Computed values

ωB97M-V/SMD//B3LYP-D4 with no outer waters predicts that [Cr(H₃SiO₄)₂(H₂O)₄]⁺(aq) (octahedral, quartet, ligand bound by 2 O, protonated at O ×6; ligand, in any protonation state: silicate) has a partial charge on Cr from IAO population analysis of 1.55 e, an average net charge per H₃SiO₄ ligand from IAO population analysis of -0.57 e, a mean IAO charge of the aqua ligands of 0.15 e, a partial charge on the most positive H atom from intrinsic atomic orbital analysis of 0.442 e and a Cr spin population of 2.88.